DFT results

## In<sub>5</sub>Se<sub>8</sub>(001) surface (P-42m)
DFT (r2SCAN) results
E<sub>vac</sub> − E<sub>F</sub>: 6.22 eV